Calculated properties

[PBEsol] cubic Laves phase CePt2, cobalt at the platinum position, 1 in 16: substitution energy = 0.96 eV
[r2SCAN+SOC] β-WP2, zirconium at the tungsten position, 1 in 12 (remark: doubtful: it includes the strain energy of another functional's geometry): substitution energy = -1.26 eV
[PBEsol] alpha-GeSe [Pnma], Si substituting for Ge, 1 in 16 (remark: doubtful: it includes the strain energy of another functional's geometry): substitution energy = 0.43 eV
[LDA] SnHgS2 [P3m1], bromine at the sulfur position (site 1 of 2), 1 in 18 (remark: doubtful: it includes the strain energy of another functional's geometry): substitution energy = -0.09 eV
[r²SCAN] hexagonal InGaO3 [P63/mmc], Hg substituting for In, 1 in 8: substitution energy = 5.17 eV
[r²SCAN] TiSi2C3 [Cm], gallium at the silicon position (site 1 of 4), 1 in 16: substitution energy = 2.31 eV
[r²SCAN] MnO [R-3m], silver at the manganese position, under -3.6% of biaxial strain in the (0001) plane, 1 in 14 (remark: doubtful: it includes the strain energy of another functional's geometry): substitution energy = 3.17 eV
[HSE06] Zr2Ta2MoC5 [Imm2], B substituting for C (site 2 of 5), 1 in 15: substitution energy = -0.08 eV